Simulation summary

* Ti_Al at the Σ5 (310)[001] STGB of CsCl-type NiAl, one solute per 0.78 nm² of GB, occupying the Al site that is most compressed: DFT (r2SCAN) (remark: not checked against measurements) energy change on moving the solute from a substitutional site in bulk NiAl to the segregation site -0.16 eV